* AuLi3O (space group Pm-3m): GGA-PBE formation energy per atom -1.20 eV per atom